HSE06 on r2SCAN geometries predicts that O on C's site at the C core of the basal 90° Shockley partial in SiC (P63mc) (4H polytype, Burgers vector 1/3⟨1-100⟩, line along ⟨11-20⟩, glide plane (0001), core structure: glide set, with the single-period reconstruction, one defect per 12.3 Å of line) (remark: the same calculation in r2SCAN missed its lab check in Si; the clean core has a lower form, which was corrected for) has a defect–dislocation interaction energy, attraction counted as positive, Fermi energy 0.51 eV above the valence band edge of 0.87 eV and a defect–dislocation interaction energy, attraction counted as positive, Fermi energy 2.61 eV above the valence band edge of 4.30 eV.